| Crystal | Space group | Case | lab value | Theory | Remark | Result |
|---|---|---|---|---|---|---|
| Bi₂Cu₂GeHf₂Si | No. 115 | - | - | r2SCAN meta-GGA | - | volume 19 Å³ per atom |
| MoSTe₃W | No. 11 | 2D form, 2-layer | - | TPSS | - | electron affinity 3.6 eV |
| alpha-quartz SiO2 | P3221 | Re substituting for Si, 1 in 9 | undoped SiO2 (quartz, P3121): band gap = 9.0 eV (approximate) | r2SCAN meta-GGA | doubtful | calculated widest gap near the Fermi level 2.414 eV |
| calcium ruthenium carbide (CaRu₂C₂) | No. 139 | (100) facet, slab thickness = 3.8 Å | - | HSE06 hybrid DFT | - | calculated band gap 0.0 eV |